Computed values

low-density a-InGaZnO4 (ρ = 5.53 g/cm³), Ga atom (bonded to 4 O; 2.96 Å from the defect) at an O vacancy (charge +2; the missing O was bonded to 2 In, 1 Ga and 1 Zn; nearest metals Zn at 2.2 Å, In at 2.5 Å, In at 2.6 Å, Ga at 3.0 Å and Ga at 3.3 Å) | HSE06 on r²SCAN geometries (remark: such values missed their lab check; a learned potential made the glass; includes a lasting rearrangement of the glass; the sign means little, as η is near 1) | quadrupole coupling C_Q of ⁷¹Ga 13.1 MHz
Ni-for-Al substitution at the CSL interface of NiAl(110) and WC-type TaN(0001) (Ta-terminated), substituting on the most compressed Al site, one antisite atom per 1.51 nm², matched at 13:20 surface cells, rotated by 16.1°, TaN strained by 1.5% and -0.6% | r²SCAN (remark: not checked against measurements; an idealized interface, with no sites tried inside the TaN) | segregation energy from a substitutional site in bulk NiAl (negative if bound) -0.45 eV
clean tungsten (110) surface, tetrakis(dimethylamido)hafnium adsorbed on a full inhibitor layer of 1,3-dimethylimidazol-2-ylidene (bound by IMe → C5H7N2* + ½ H2; 3.4 per nm²), supercell area 1.48 nm², p_gas = 10 Pa | transition-state theory on r²SCAN+rVV10 (remark: not checked against measurements; with estimated vibrations) | log10 of the equilibrium fractional coverage by the intact molecule, ignoring reactions (250 °C) -8.9
molybdenite (molybdenum disulfide) [P63/mmc, #194], erbium incorporated on the molybdenum sublattice | r²SCAN+rVV10 with HSE06 band edges (remark: a charge may not be stable; an unsure finite-size correction; this method missed its lab check; 4f levels left out) | transition level above valence band (-2/-3) 1.42 eV | transition level below conduction band (-2/-3) 0.06 eV
amorphous indium-zinc oxide (1:3 In:Zn), Zn atom (with a share of the trapped electrons; neighbours O at 1.95, 1.98 and 2.10 Å; nearest metal Zn at 2.51 Å; 1.63 Å from the defect) at an O vacancy (charge 0; the missing O was bonded to 2 In and 2 Zn; nearest metals Zn at 1.6 Å, In at 2.0 Å, Zn at 2.2 Å, In at 2.6 Å and Zn at 2.7 Å) | HSE06 on r²SCAN geometries (remark: such values missed their lab check; a learned potential made the glass; it may ionize in a larger cell) | quadrupole coupling C_Q of ⁶⁷Zn 14.9 MHz | field-gradient asymmetry η 0.53
BCl3 adsorbed on bare α-quartz SiO2(0001), closed by siloxane bridges, coverage 0.70 per nm², intact | HSE06-D3//r²SCAN+rVV10 (remark: not checked against measurements) | adsorption energy (negative if bound) -0.41 eV
clean molybdenum (110) surface, reaction [C5H14NSi]* + Mo(MeCp)(CO)2(NO) → MeCp* + [C5H14NSi]Mo(CO)2(NO)* (Mo(MeCp)(CO)2(NO) = dicarbonyl(methylcyclopentadienyl)(nitrosyl)molybdenum) at a full inhibitor layer of (dimethylamino)trimethylsilane (bound by SiMe3(NMe2) → SiC5H14N* + ½ H2; 2.0 per nm²), supercell area 1.54 nm², p_gas = 10 Pa | transition-state theory on r²SCAN+rVV10 (remark: not checked against measurements; from a constrained structure, not a true saddle; with estimated vibrations) | log10 of the prefactor of the reaction from the adsorbed state in s⁻¹ (250 °C) 9.3 | log10 of the rate constant of the reaction from the adsorbed state in s⁻¹ (250 °C) -11.7
reaction Ta(N(CH3)2)2* + H* → Ta(N(CH3)2)* + HN(CH3)2* on Al-terminated Al3Ta(110) | optB88-vdW//rev-vdW-DF2 (remark: the same calculation in rev-vdW-DF2 missed its lab check; the saddle is only one stage's, and another may be higher; DFT didn't follow the whole path) | activation barrier from the separately adsorbed reactants 1.25 eV
Si(100)-(2×1):H with one H per dimer atom versus amorphous SiO2 with 4.1 OH nm⁻², initial uptake of tricarbonyl(trimethylenemethane)ruthenium after the inhibitor (dimethylamino)trimethylsilane (100 Pa; a layer with a one-molecule gap in each cell wherever it stays), under 10 Pa of precursor | transition-state theory on rev-vdW-DF2//r²SCAN+rVV10 (no better than guessing on published processes) (remark: this method missed its lab check on sticking probabilities; first steps on ideal surfaces, not a film's selectivity; one patch of a glass that a learned potential made; the limits are for a further step that takes 1 s or no time; the reference surface relaxed to a lower form; the slab has a lower form; this approach missed its lab check on selectivity; uptake on H-terminated Si is rough; uptake on SiO2 is rough) | lower limit of log10 of the uptake rate on H-terminated Si over that on SiO2 (250 °C) 1.9 | upper limit of log10 of the uptake rate on H-terminated Si over that on SiO2 (250 °C) 4.4
the gas-phase dissociation InCl2(NC4H8)⁻ → InCl(NC4H8)⁻ + Cl, ligand: pyrrolidino | ωB97M-V//ωB97X-D3(BJ) (remark: not checked against measurements) | dissociation energy at 0 K 3.02 eV
amorphous In-Ga-Zn-O (In:Ga:Zn = 3:1:2), O atom (neighbours Ga at 1.85 Å (which has 4 O), Zn at 2.04 Å (4 O), In at 2.19 Å (6 O)), quenched, defect-free, sample ID 1, 1 eV broadening applied, energy calibrant: measured ZnO peak | LAK with a full core hole on r²SCAN geometries (remark: not checked against measurements; a learned potential made the glass) | peak cross-section of the O K-edge absorption (the only peak) 1.05 Mb
the reaction PO* → O* + P* on Ni/Si-terminated NiSi(111) | RPBE//rev-vdW-DF2 (remark: no saddle, as the path falls straight to the products) | energy of the proposed path's top above the adsorbed reactant 0.43 eV